First-principles data

Crystal  Symmetry  Case  Functional  Result  experimental value
GaSbSeTe2  R3m, #160  -  PBE+D3(BJ)  mass density 6.466 g/cm^3; mean nearest-neighbor separation 2.845 Å; unit-cell edge length a 4.051 Å; c-axis lattice parameter 28.49 Å; ⟨d⟩ from the Ga site to its 6 NNs 2.791 Å  -
spinel CdCr2S4  Fd-3m  +1.5% biaxial strain in the (001) plane  GGA-PBE  mass density 4.130 g/cm^3; mean nearest-neighbor separation 2.435 Å; shortest Cd nearest-neighbour distance 2.532 Å; longest Cd bond length in the first coordination shell 2.532 Å; out-of-plane strain normal to (001) -1.838 %  unstrained CdCr2S4 (spinel, Fd-3m): density = 4.23 g/cm³
AuIn  Pm-3m, #221  -  GGA-PBEsol  mass density 12.91 g/cm^3; mean nearest-neighbor separation 2.964 Å; unit-cell edge length a 3.423 Å; shortest Au nearest-neighbor distance 2.964 Å  -
Ti2YScO6  P3m1  -  GGA-PBE  mass density 4.739 g/cm^3; mean nearest-neighbor separation 2.110 Å; unit-cell edge length a 3.418 Å; c-axis lattice parameter 11.28 Å; ⟨d⟩ from the Ti site to its 7 NNs 2.215 Å  -
HfSnSe4  P-4m2, #115  -  GGA-PBEsol  mass density 6.980 g/cm^3; mean nearest-neighbor separation 2.647 Å; unit-cell edge length a 4.553 Å; c-axis lattice parameter 7.037 Å; ⟨d⟩ from the Se site to its 2 NNs 2.647 Å  -
Hf3GeO8  P-4m2  -  GGA-PBEsol  mass density 9.577 g/cm^3; unit-cell edge length a 3.496 Å; c-axis lattice parameter 10.44 Å; ⟨d⟩ from the Ge site to its 4 NNs 1.961 Å  -
WMo2VS8  Pm  -  r²SCAN+D3(BJ)  mass density 5.299 g/cm^3; mean nearest-neighbor separation 2.382 Å; unit-cell edge length a 5.703 Å; b lattice parameter 3.190 Å; c-axis lattice parameter 11.83 Å; conventional unit-cell parameter β 95.78 deg  -
cobalt pentlandite (Co9S8)  -  +1% equibiaxial strain in (001)  r2SCAN meta-GGA  mass density 5.626 g/cm^3; mean nearest-neighbor separation 2.134 Å; shortest S nearest-neighbour distance 2.090 Å; longest S bond length in the first coordination shell 2.358 Å; out-of-plane strain normal to (001) -0.704 %  unstrained Co9S8 (Fm-3m): density = 5.321 g/cm³ (pycnometry)
ZrSSe  P3m1  -  r²SCAN+D3(BJ)  mass density 4.646 g/cm^3; mean nearest-neighbor separation 2.604 Å; unit-cell edge length a 3.727 Å; c-axis lattice parameter 6.010 Å; ⟨d⟩ from the Zr site to its 6 NNs 2.626 Å  -
V4CN3  Pm-3m, #221  -  r2SCAN meta-GGA  mass density 6.138 g/cm^3; mean nearest-neighbor separation 2.058 Å; unit-cell edge length a 4.116 Å; ⟨d⟩ from the V site to its 6 NNs 2.058 Å  -
Y2Sc2GaN5  I4/mmm, #139  -  GGA-PBE  mass density 5.321 g/cm^3; mean nearest-neighbor separation 2.179 Å; unit-cell edge length a 3.345 Å; c-axis lattice parameter 22.73 Å; ⟨d⟩ from the Ga site to its 6 NNs 2.261 Å  -
cubic SrRuO3  Pm-3m, #221  -  GGA-PBEsol  mass density 6.554 g/cm^3; mean nearest-neighbor separation 2.119 Å; unit-cell edge length a 3.914 Å; ⟨d⟩ from the Ru site to its 6 NNs 1.957 Å  SrRuO3 (orthorhombic, Pnma): density = 6.484 g/cm³